{"formula": "rutile-type nickelous fluoride", "case": "neutral V_F, calculated in a cell of 24 atoms", "xc": "DFT-r2SCAN", "remark": "doubtful: the moment doesn't fit the electron count, so bands are partly filled on this k-mesh", "calculated widest gap in the density of states around EF [eV]": 1.156, "calculated electronic gap between occupied and empty levels [eV]": 0.043, "experiment": "undoped NiF2 (P42/mnm): band gap 9.0 eV"}